## gallium zinc oxide (amorphous, 5 Ga per 1 Zn), O atom (bonded to 2 Ga and 1 Zn; 3.78 Å from the defect) at interstitial H (charge -1; as a hydroxyl; nearest metals Zn at 2.4 Å, Ga at 2.4 Å, Ga at 2.9 Å, Ga at 3.1 Å and Ga at 3.6 Å)
LAK on r2SCAN geometries results
remark: such values missed their lab check; a learned potential made the glass; metals trap two of the electrons, and in HSE06 such forms are almost never as stable as charge +1; includes a lasting rearrangement of the glass; the sign means little, as η is near 1
NQCC C_Q for ¹⁷O: -4.78 MHz